Simulation summary

Q: What does r²SCAN give for GaCu2Na3O6 (C2/m)?
A: The frequency of the highest optical mode at q = 0 neglecting LO–TO splitting is 637 1/cm.

Q: What does r²SCAN give for NiTiF6 (R-3)?
A: The frequency of the highest optical mode at q = 0 neglecting LO–TO splitting is 649 1/cm.

Q: What does r2SCAN+U give for Pr2CuFeO6 (P21/c)?
A: The frequency of the highest optical mode at q = 0 neglecting LO–TO splitting is 593 1/cm, the strongest IR peak intensity normalized to the sum of all IR intensities is 17 %, the integrated intensity of the strongest infrared band is 1778 km/mol per formula unit, the summed intensity of all IR-active modes per unit volume is 89.01 km/mol per Å³ and the frequency of the most intense IR-active mode is 327 1/cm.

Task: estimate the r2SCAN+U result for MoZnCuO5 (C2/m).
Answer: frequency of the highest optical mode at q = 0 neglecting LO–TO splitting 945 1/cm, strongest IR peak intensity normalized to the sum of all IR intensities 20 %, integrated intensity of the strongest infrared band 1000 km/mol per formula unit and summed intensity of all IR-active modes per unit volume 46.14 km/mol per Å³

Task: estimate the r²SCAN result for Laves phase Cu3Mg2Si.
Answer: frequency of the highest optical mode at q = 0 neglecting LO–TO splitting 371 1/cm

Q: What does r²SCAN give for CaGeO3 (Pbca)?
A: The frequency of the highest optical mode at q = 0 neglecting LO–TO splitting is 900 1/cm, the IR intensity ratio I_max(770–1250 cm⁻¹)/I_total(full spectrum) is 16 %, the IR intensity of the strongest mode between 770 and 1250 cm⁻¹ is 491 km/mol per formula unit, the volume-normalized sum of IR mode intensities from 770 to 1250 cm⁻¹ is 11.28 km/mol per Å³ and the frequency of the strongest IR mode between 770 and 1250 cm⁻¹ is 775 1/cm.

Task: estimate the r2SCAN+U result for Tl2Cu3(SeO3)6 (P-1).
Answer: frequency of the highest optical mode at q = 0 neglecting LO–TO splitting 822 1/cm, strongest IR peak intensity normalized to the sum of all IR intensities 16 %, integrated intensity of the strongest infrared band 2540 km/mol per formula unit and summed intensity of all IR-active modes per unit volume 37.14 km/mol per Å³

Q: What does r²SCAN give for Al7BN8 (Cm)?
A: The frequency of the highest optical mode at q = 0 neglecting LO–TO splitting is 823 1/cm, the position of the strongest Raman peak between 700 and 1400 cm⁻¹ is 713 1/cm, the Raman scattering efficiency of the strongest peak in the 700–1400 cm⁻¹ range is 31.7 10⁻⁹ per cm and steradian, the area of the dominant Raman band in the 700–1400 cm⁻¹ window normalised to the whole-spectrum area is 12 % and the total Raman dS/dΩ (non-LO modes, 700–1400 cm⁻¹) is 108.5 10⁻⁹ per cm and steradian.

Task: estimate the r²SCAN result for Ti2Sc2O7 (C2/m).
Answer: frequency of the highest optical mode at q = 0 neglecting LO–TO splitting 886 1/cm, Raman scattering efficiency of the strongest peak in the 120–400 cm⁻¹ range 171.7 10⁻⁹ per cm and steradian, area of the dominant Raman band in the 120–400 cm⁻¹ window normalised to the whole-spectrum area 16 % and total Raman dS/dΩ (non-LO modes, 120–400 cm⁻¹) 574.0 10⁻⁹ per cm and steradian

Q: What does r²SCAN give for Ni12Sc2P7 (P-6)?
A: The frequency of the highest optical mode at q = 0 neglecting LO–TO splitting is 436 1/cm, the lowest optical phonon frequency is 83 1/cm and the frequency of Sc vibrating in phase with its periodic images is 203.5 1/cm.

Task: estimate the r²SCAN result for ErB2C2 (P4/mbm).
Answer: frequency of the highest optical mode at q = 0 neglecting LO–TO splitting 1360 1/cm, lowest optical phonon frequency 112 1/cm and r.m.s. frequency √⟨ω²⟩ of the vibrational modes 700 1/cm

Q: What does r²SCAN give for Ga2Ag4Na (I4/mmm)?
A: The frequency of the highest optical mode at q = 0 neglecting LO–TO splitting is 209 1/cm, the lowest optical phonon frequency is 40 1/cm and the frequency of Na vibrating in phase with its periodic images is 159.5 1/cm.

Q: What does r²SCAN give for CuCa (P21/m)?
A: The frequency of the highest optical mode at q = 0 neglecting LO–TO splitting is 200 1/cm, the lowest optical phonon frequency is 39 1/cm and the frequency of Ca vibrating in phase with its periodic images is 149.9 1/cm.

Q: What does r2SCAN+U give for CuCa5O6 (C2/m)?
A: The frequency of the highest optical mode at q = 0 neglecting LO–TO splitting is 500 1/cm, the strongest IR peak intensity normalized to the sum of all IR intensities is 25 %, the integrated intensity of the strongest infrared band is 2034 km/mol per formula unit and the summed intensity of all IR-active modes per unit volume is 52.39 km/mol per Å³.

Q: What does r²SCAN give for SrCu5Al7 (Imm2)?
A: The frequency of the highest optical mode at q = 0 neglecting LO–TO splitting is 363 1/cm, the lowest optical phonon frequency is 99 1/cm and the r.m.s. frequency √⟨ω²⟩ of the vibrational modes is 221.7 1/cm.

Task: estimate the r²SCAN result for NiYBC (P4/nmm).
Answer: frequency of the highest optical mode at q = 0 neglecting LO–TO splitting 1113 1/cm, lowest optical phonon frequency 123 1/cm and frequency of Y vibrating in phase with its periodic images 161.8 1/cm